We ran HSE06 without dispersion (on r2SCAN+rVV10's structures) on SbPO<sub>4</sub> in #11 (scheme: MBD-FI, parts: layers) and found that its exfoliation energy per unit area from dispersion-uncorrected HSE06 is 7.1 meV/Å^2. When HfTaSe<sub>4</sub> in #10 (scheme: MBD-FI, parts: layers) is calculated with HSE06 without dispersion (on r2SCAN+rVV10's structures), the exfoliation energy per unit area from dispersion-uncorrected HSE06 is -1.5 meV/Å^2. We ran HSE06 without dispersion (on r2SCAN+U+rVV10's structures) on Cr4Si2O9F2 in P321 (scheme: MBD-FI, parts: layers) and found that its exfoliation energy per unit area from dispersion-uncorrected HSE06 is -3.2 meV/Å^2.